When YTiNi4Ga2 (P-6m2) is calculated with AM05, the volume is 14.3 Å³ per atom.
We ran PBEsol on HgScAu2Si2 (P-6m2) (+1.5% (0001) biaxial strain) (remark: doubtful) and found that its energy relative to the unstrained cell is 4.213 meV/atom.
When PtTe5 (P2/m) is calculated with r2SCAN+SOC, the theoretical band gap is 0.00 eV.
When LiZn2AlO4 (I-42m) is calculated with r2SCAN+D4, the theoretical band gap is 3.10 eV.